Calculated properties

SrMg3Zn2 (#191) was studied in DFT-r2SCAN, where its colour CIELAB (L*) equals 89, its colour CIELAB (a*) equals 3, its colour CIELAB (b*) equals 2 and its colour CIELAB (C*) equals 3. Within r²SCAN+rVV10, YbAl2Cl8 (I41/acd) is found to have an electron mass (in the ab plane) of 0.45 m_e and an electron mass (along c) of 0.47 m_e. Mn2RhPd (#65) was studied in DFT-r2SCAN, where its states at the Fermi level equals 0.59 per eV per atom. AgAl11O17 (Cmcm) was studied in DFT-r2SCAN, where its energy above hull equals 44 meV/atom, its cohesive energy equals 6.24 eV/atom and its density equals 3.67 g/cm³. Within DFT-r2SCAN, monazite-type bismuth(III) phosphate is found to have an electron density of states mass of 1.3 m_e, an effective density of conduction states at 300 K of 3.7e+19 per cm³, a distance to the next conduction band of 0.00 eV, a hole mass of 2.5 m_e, a hole density of states mass of 2.9 m_e and an effective density of valence states at 300 K of 1.3e+20 per cm³. Within DFT-r2SCAN, MgZrIn2 (I4/mmm) is found to have a wavelength (dip in reflectance) of 480 nm and a reflectance (dip in reflectance) of 49 %. Within r²SCAN+rVV10, Ba5PtSe4 (#139) is found to have a gap slope with pressure of -13.6 meV/GPa, a calculated gap slope with log volume of 0.55 eV, a calculated least direct gap slope with log volume of 0.97 eV and a hydrostatic bulk modulus of 40.9 GPa. Sc2Pt2Sn (#15) was studied in DFT-r2SCAN, where its states at Fermi level with spin-orbit coupling equals 0.48 per eV per atom. Within DFT-r2SCAN, Hf2CuAu (#99) is found to have a reflectance (450 nm) of 53 %, a reflectance (550 nm) of 51 %, a reflectance (633 nm) of 50 % and a reflectance (650 nm) of 50 %. BaSrPt (#12) was studied in r²SCAN+rVV10, where its plasma frequency equals 2.39 eV, its rms Fermi velocity equals 4.91 ×10⁵ m/s, its resistivity times mean free path equals 44.2 ×10⁻¹⁶ Ω m², its lowest plasma frequency equals 2.33 eV, its highest plasma frequency equals 2.44 eV and its resistivity times mean free path along best axis equals 43.6 ×10⁻¹⁶ Ω m². Sr2CuOsO6 (I4/m) was studied in r²SCAN+U, where its mean Bader charge (Sr) equals 1.64 e, its mean Bader charge (Cu) equals 1.25 e, its mean Bader charge (Os) equals 2.52 e and its mean Bader charge (O) equals -1.17 e. Within DFT-HSE06, Nd3Au3Sb4 (#220) (remark: 4f levels left out) is found to have a calculated least direct gap of 1.06 eV, a calculated band gap with spin-orbit coupling of 0.73 eV and a calculated least direct gap with spin-orbit coupling of 0.94 eV. Zr2Rh3Si4 (Cmce) was studied in DFT-r2SCAN, where its volume equals 15.0 Å³ per atom. Nb5Au (#65) was studied in DFT-r2SCAN, where its elastic constant (C44) equals 61.6 GPa, its elastic constant (C55) equals 53.4 GPa and its elastic constant (C66) equals 74.5 GPa. ZrIn2Al (I-4m2) was studied in DFT-r2SCAN, where its resistivity times mean free path along worst axis equals 18.6 ×10⁻¹⁶ Ω m². Cs2PdSb2 (Cmcm) was studied in r²SCAN+rVV10, where its electrons per atom (filled shells, Sb 5p) equals 3.8 and its band centre from the valence band top (filled shells, Sb 5p) equals -1.65 eV. YSF (Pnma) was studied in r²SCAN shifted to the HSE06 gap, where its refractive index at 589 nm (along a) equals 1.95, its refractive index at 589 nm (along b) equals 2.02 and its refractive index at 589 nm (along c) equals 2.35. Zr3Co3Ga (Cmcm) was studied in DFT-r2SCAN, where its absorption of a small sphere in water (400 to 700 nm) equals 13 μm²/μm³ and its absorption of a small sphere in water (700 to 1350 nm) equals 4.3 μm²/μm³. Within r²SCAN+rVV10 shifted to the HSE06 gap, SrPaCl6 (#12) is found to have a refractive index at long wavelengths of 1.68, an electronic permittivity of 2.83, a refractive index at 589 nm of 1.70, a birefringence at long wavelengths of 0.038, a birefringence at 589 nm of 0.040 and a Abbe number of 45. Sc2PuBr6 (#12) was studied in r²SCAN+rVV10, where its energy above hull equals 20 meV/atom, its cohesive energy equals 4.11 eV/atom, its density equals 5.35 g/cm³ and its formation energy with spin-orbit coupling equals -1.757 eV/atom. Within DFT-HSE06, C20H22Br2N2O2 (#2) is found to have a calculated band gap of 3.23 eV. Cu3FeS4 (P-43m) was studied in DFT-r2SCAN, where its reflectance (450 nm) equals 26 %, its reflectance (550 nm) equals 33 %, its reflectance (633 nm) equals 36 % and its reflectance (650 nm) equals 37 %. Sc3PdS (#63) was studied in DFT-r2SCAN, where its unscreened plasma energy of free electrons equals 2.42 eV, its least unscreened plasma energy over polarisations equals 1.54 eV, its lowest plasmon equals 12.56 eV, its plasmonic quality −ε1/ε2 at 633 nm equals 0.30, its sunlight absorbed by an opaque piece equals 49 % and its daylight through a 10 nm film equals 47 %. C5H5Br3GaN (P21/c) was studied in r²SCAN+rVV10, where its quadrupole coupling size (Ga) equals 3.00 MHz and its highest NQR line (Ga) equals 1.53 MHz.